Simulation summary

Within DFT-PBEsol, PtAl2 (Fm-3m) (fluorite-type structure, in shear on (111) along [11-2], other stresses relaxed) (remark: past the first instability in r2SCAN) is found to have a true shear stress τ at γ = 17.5% of 7.47 GPa, a true shear stress τ at γ = 21% of 8.24 GPa, a true shear stress τ at γ = 24.5% of 9.01 GPa, a true shear stress τ at γ = 28% of 9.84 GPa, a true shear stress τ at γ = 29.3% of 10.1 GPa and a true shear stress τ at γ = 29.8% of 10.1 GPa.
Within DFT (r2SCAN), Ni (Fm3̄m, cubic) (shear plane (001), shear direction [110], remaining stresses zero) (remark: past the first instability in PBEsol) is found to have a true shear stress τ at γ = 17.5% of 18.2 GPa, a true shear stress τ at γ = 21% of 19.0 GPa, a true shear stress τ at γ = 24.5% of 19.2 GPa, a true shear stress τ at γ = 28% of 19.0 GPa and a true shear stress τ at γ = 31.5% of 18.1 GPa.
Mo₂C (Pbcn, orthorhombic) (ζ-Fe₂N-type (a < c < b), shear on the (010) plane in the [100] direction, all other stress components relaxed) was studied in DFT (r2SCAN) (remark: past the first instability in r2SCAN), where its true shear stress τ at γ = 17.5% equals 24.3 GPa, its true shear stress τ at γ = 21% equals 25.4 GPa, its true shear stress τ at γ = 24.5% equals 26.1 GPa and its true shear stress τ at γ = 28% equals 25.2 GPa.
Within DFT (r2SCAN), WC (P6̄m2, hexagonal) (WC-type, (101̄1)[1̄21̄0] shear, other stress components relaxed) is found to have a true shear stress τ at γ = 1.4% of 3.83 GPa, a true shear stress τ at γ = 3.5% of 9.56 GPa, a true shear stress τ at γ = 7% of 18.6 GPa, a true shear stress τ at γ = 10.5% of 26.7 GPa, a true shear stress τ at γ = 14% of 33.3 GPa and a true shear stress τ at γ = 17.5% of 37.2 GPa.
Within DFT (r2SCAN), MgAl₂O₄ (Fd3̄m, cubic) (spinel structure, sheared along [112̄] on (111), with the other stress components free to relax) (remark: past the first instability in r2SCAN) is found to have a true shear stress τ at γ = 35% of 15.8 GPa, a true shear stress τ at γ = 38.5% of 18.4 GPa, a true shear stress τ at γ = 42% of 21.1 GPa, a true shear stress τ at γ = 45.5% of 23.5 GPa, a true shear stress τ at γ = 49% of 25.0 GPa and a true shear stress τ at γ = 50.7% of 24.9 GPa.
Within DFT (r2SCAN), InP (P6₃mc, hexagonal) (WZ, (0001)[21̄1̄0] shear loading, other σij = 0) is found to have a true shear stress τ at γ = 1.4% of 0.39 GPa, a true shear stress τ at γ = 3.5% of 0.98 GPa, a true shear stress τ at γ = 7% of 1.93 GPa, a true shear stress τ at γ = 10.5% of 2.83 GPa, a true shear stress τ at γ = 14% of 3.64 GPa and a true shear stress τ at γ = 17.5% of 4.35 GPa.
TaC (Fm3̄m, cubic) (shear plane (111), shear direction [112̄], remaining stresses zero) was studied in DFT-PBEsol (remark: past the first instability in r2SCAN), where its true shear stress τ at γ = 35% equals 55.4 GPa, its true shear stress τ at γ = 38.5% equals 58.1 GPa, its true shear stress τ at γ = 42% equals 59.8 GPa, its true shear stress τ at γ = 45.5% equals 60.8 GPa, its true shear stress τ at γ = 49% equals 61.0 GPa and its true shear stress τ at γ = 52.5% equals 60.1 GPa.
Within DFT-PBEsol, TaSi₂ (P6₂22, hexagonal) (C40-type structure, fully relaxed shear deformation in the (0001)[1̄21̄0] system) is found to have a true shear stress τ at γ = 19.2% of 20.9 GPa, a true shear stress τ at γ = 21% of 20.8 GPa and a true shear stress τ at γ = 24.5% of 7.60 GPa.
TiAl₃ (I4/mmm, tetragonal) (D0₂₂, shear (001)/[010], all other stress components relaxed) was studied in RPBE, where its true shear stress τ at γ = 1.4% equals 1.24 GPa, its true shear stress τ at γ = 3.5% equals 3.09 GPa, its true shear stress τ at γ = 7% equals 6.07 GPa, its true shear stress τ at γ = 10.5% equals 8.76 GPa, its true shear stress τ at γ = 14% equals 11.0 GPa and its true shear stress τ at γ = 17.5% equals 12.7 GPa.
RuSi (Pm-3m) (under a constant hydrostatic pressure of 4 GPa, in shear on (110) along [001], other stresses relaxed, stress and strain counted from the hydrostatic state) was studied in DFT-PBEsol (remark: past the first instability in r2SCAN), where its true shear stress τ at γ = 35% equals 18.4 GPa and its true shear stress τ at γ = 38.5% equals 18.2 GPa.
Within DFT (r2SCAN), AlSb (F4̄3m, cubic) (shear plane (111), shear direction [112̄], remaining stresses zero) is found to have a true shear stress τ at γ = 42% of 4.33 GPa and a true shear stress τ at γ = 45.5% of 4.18 GPa.
Within RPBE, SrF₂ (Fm3̄m, cubic) (fluorite structure, (001)[110] shear, other stress components relaxed) is found to have a true shear stress τ at γ = 1.4% of 0.33 GPa, a true shear stress τ at γ = 3.5% of 0.81 GPa, a true shear stress τ at γ = 7% of 1.58 GPa, a true shear stress τ at γ = 10.5% of 2.29 GPa, a true shear stress τ at γ = 14% of 2.89 GPa and a true shear stress τ at γ = 17.5% of 3.32 GPa.
Within RPBE, Fe (Im3̄m, cubic) (shear plane (110), shear direction [001], remaining stresses zero) (remark: functionals differ widely for this metal) is found to have a true shear stress τ at γ = 1.4% of 1.18 GPa, a true shear stress τ at γ = 3.5% of 2.79 GPa, a true shear stress τ at γ = 7% of 5.24 GPa, a true shear stress τ at γ = 10.5% of 7.85 GPa, a true shear stress τ at γ = 14% of 10.6 GPa and a true shear stress τ at γ = 17.5% of 12.9 GPa.
Within DFT-PBEsol, BP (F4̄3m, cubic) (shear plane (111), shear direction [112̄], remaining stresses zero) is found to have a true shear stress τ at γ = 21% of 20.1 GPa, a true shear stress τ at γ = 24.5% of 21.5 GPa, a true shear stress τ at γ = 28% of 22.4 GPa, a true shear stress τ at γ = 31.5% of 23.3 GPa, a true shear stress τ at γ = 35% of 23.8 GPa and a true shear stress τ at γ = 38.5% of 24.8 GPa.
Ga₂O₃ (R3̄c, rhombohedral) (corundum structure, (0001)[1̄100] shear, all other stress components relaxed) was studied in RPBE, where its true shear stress τ at γ = 1.4% equals 0.86 GPa, its true shear stress τ at γ = 3.5% equals 2.14 GPa, its true shear stress τ at γ = 7% equals 4.21 GPa, its true shear stress τ at γ = 10.5% equals 6.04 GPa and its true shear stress τ at γ = 14% equals 7.50 GPa.
NbSi₂ (P6₂22, hexagonal) (C40-type structure, fully relaxed shear deformation in the (0001)[011̄0] system) was studied in RPBE, where its true shear stress τ at γ = 19.2% equals 20.2 GPa, its true shear stress τ at γ = 20.1% equals 20.3 GPa, its true shear stress τ at γ = 21% equals 20.2 GPa and its true shear stress τ at γ = 24.5% equals 17.1 GPa.
HfB₂ (P6/mmm, hexagonal) (AlB₂-type, (101̄0)[1̄21̄0] shear, other stress components relaxed) was studied in RPBE, where its true shear stress τ at γ = 19.9% equals 38.4 GPa, its true shear stress τ at γ = 21% equals 38.4 GPa, its true shear stress τ at γ = 21.9% equals 37.9 GPa, its true shear stress τ at γ = 22.8% equals 36.8 GPa and its true shear stress τ at γ = 24.5% equals 33.4 GPa.
CoAl (Pm3̄m, cubic) (shear plane (123), shear direction [1̄1̄1], remaining stresses zero) was studied in DFT-PBEsol, where its true shear stress τ at γ = 42% equals 12.3 GPa.
Al3Sc (Pm-3m) (L12 structure, under a constant hydrostatic tension of 2 GPa, in shear on (111) along [11-2], other stresses relaxed, stress and strain counted from the hydrostatic state) was studied in DFT (r2SCAN), where its true shear stress τ at γ = 1.4% equals 1.10 GPa, its true shear stress τ at γ = 3.5% equals 2.64 GPa, its true shear stress τ at γ = 7% equals 4.72 GPa, its true shear stress τ at γ = 10.5% equals 5.89 GPa, its true shear stress τ at γ = 12.2% equals 6.03 GPa and its true shear stress τ at γ = 14% equals 6.11 GPa.
Within RPBE, PdSi (Pnma, orthorhombic) (MnP-type, b < a < c, (001)[010] shear, all other stress components relaxed) (remark: past the first instability in r2SCAN) is found to have a true shear stress τ at γ = 17.5% of 6.58 GPa, a true shear stress τ at γ = 21% of 6.88 GPa, a true shear stress τ at γ = 24.5% of 7.33 GPa, a true shear stress τ at γ = 25.8% of 7.43 GPa, a true shear stress τ at γ = 28% of 7.25 GPa and a true shear stress τ at γ = 31.5% of 0.55 GPa.
TiB₂ (P6/mmm, hexagonal) (AlB₂-type, (101̄0)[1̄21̄0] shear, other stress components relaxed) was studied in DFT-PBEsol, where its true shear stress τ at γ = 21% equals 56.3 GPa, its true shear stress τ at γ = 24.5% equals 62.5 GPa, its true shear stress τ at γ = 28% equals 67.0 GPa, its true shear stress τ at γ = 31.5% equals 69.5 GPa, its true shear stress τ at γ = 33.2% equals 69.0 GPa and its true shear stress τ at γ = 34.1% equals 64.9 GPa.
Within DFT-PBEsol, CoFe (Pm-3m) (in shear on (110) along [1-11], other stresses relaxed) is found to have a true shear stress τ at γ = 1.4% of 1.01 GPa, a true shear stress τ at γ = 3.5% of 2.48 GPa, a true shear stress τ at γ = 7% of 4.81 GPa, a true shear stress τ at γ = 10.5% of 6.61 GPa, a true shear stress τ at γ = 14% of 7.63 GPa and a true shear stress τ at γ = 16.2% of 7.79 GPa.
Within DFT (r2SCAN), Rh₂Si (Pnma, orthorhombic) (Co₂Si-type, b < a < c, (010)[100] shear, all other stress components relaxed) is found to have a true shear stress τ at γ = 1.4% of 1.91 GPa, a true shear stress τ at γ = 3.5% of 4.70 GPa, a true shear stress τ at γ = 7% of 8.90 GPa, a true shear stress τ at γ = 10.5% of 12.2 GPa, a true shear stress τ at γ = 12.2% of 13.2 GPa and a true shear stress τ at γ = 14% of 13.7 GPa.
VSi₂ (P6₂22, hexagonal) (C40-type structure, fully relaxed shear deformation in the (0001)[011̄0] system) was studied in DFT-PBEsol, where its true shear stress τ at γ = 1.4% equals 1.95 GPa, its true shear stress τ at γ = 3.5% equals 4.86 GPa, its true shear stress τ at γ = 7% equals 9.64 GPa, its true shear stress τ at γ = 10.5% equals 14.2 GPa, its true shear stress τ at γ = 14% equals 18.4 GPa and its true shear stress τ at γ = 17.5% equals 21.7 GPa.